Q: What does PBE give for Li₆SiWS₈ in P4̄2m?
A: The enthalpy of formation is -0.99 eV atom⁻¹.

Q: What does PBEsol give for BaInP in I4₁md?
A: The enthalpy of formation is -0.60 eV atom⁻¹.

Task: estimate the RPBE result for antiperovskite Sc₃SnC.
Answer: enthalpy of formation -0.81 eV atom⁻¹

Task: estimate the PBE result for LaScTa₂O₈ in Cm.
Answer: enthalpy of formation -3.14 eV atom⁻¹

Q: What does PBE+D3 give for Ga₄TeSe₃ in P3m1?
A: The enthalpy of formation is -0.52 eV atom⁻¹.

Q: What does PET-OMat-S (machine-learned potential) give for PdCuNiSn in F4̄3m?
A: The enthalpy of formation is -0.14 eV atom⁻¹.

Q: What does PBE give for Zr3TiSi4 in Pm?
A: The enthalpy of formation is -0.88 eV atom⁻¹.

Q: What does LDA give for Sb₈Se₃S in P3m1 (remark: doubtful: it includes the strain energy of another functional's geometry)?
A: The enthalpy of formation is -0.15 eV atom⁻¹.

Q: What does SCAN give for GaAlNAs in P3m1 (remark: doubtful: it includes the strain energy of another functional's geometry)?
A: The enthalpy of formation is -0.45 eV atom⁻¹.

Task: estimate the MACE-MPA-0 (machine-learned potential) result for HgMnSSe in P3m1 (remark: not the ground state).
Answer: enthalpy of formation -0.31 eV atom⁻¹

Q: What does r²SCAN give for Al2PAs in P-4m2?
A: The enthalpy of formation is -0.68 eV atom⁻¹.

Task: estimate the PBE result for LaTaO4 in P-4m2 (remark: doubtful: it includes the strain energy of another functional's geometry).
Answer: enthalpy of formation -2.87 eV atom⁻¹